Computed values

According to rVV10, CH7P7O4 (#7) (+2% (100) biaxial strain) has a me* of 2.50 m_0.
According to DFT-PBEsol, SbTeO (#139) has an average volume per atom of 21.6 A^3/atom.
At the HSE06+D3 level, C9H7P3 (#2) (+1% (001) biaxial strain) shows an average volume per atom of 14.3 A^3/atom.
According to PET-OMAD-S (machine-learned potential), Sc4Bi3Se (Cmmm) has a formation enthalpy of -0.95 eV/atom.
According to DFT-r2SCAN, NbNi2Al5 (#139) has a bulk modulus K of 149 GPa.
At the DFT-PBEsol level, TbCuAs2 (#129) (ε_biax = +1.5% in the (001) plane, all other strains zero) shows a mean NN distance of 2.677 Å, a shortest Tb–X distance (X in the first shell) of 2.948 Å and a first-shell Tb bond distance (max.) of 3.170 Å.
According to DFT-PBEsol, ErZrCo2 (#225) (remark: doubtful) has a closest interatomic contact involving cobalt of 2.761 Å.
At the DFT-PBEsol level, Mn2CoPd6 (#69) shows a density of states within about 0.2 eV of the Fermi energy of 0.961 states/eV per atom, a spin polarization P close to the Fermi level of -4.13 % and a highest spin magnetic moment among all atomic sites of 3.578 Bohr magnetons.